| Formula | Symmetry | Theory | Result |
|---|---|---|---|
| IrCuN4 | Cmmm | DFT (PBEsol) | DOS near E_F (about ±0.2 eV) 0.660 states/eV per atom |
| L10 VIr | P4/mmm | DFT (PBEsol) | DOS near E_F (about ±0.2 eV) 1.079 states/eV per atom; average band velocity magnitude at E_F 4.504 10⁵ m/s; G_VRH 136.3 GPa; Hill-averaged Young's modulus 355.4 GPa; c11 548.0 GPa; c12 122.6 GPa |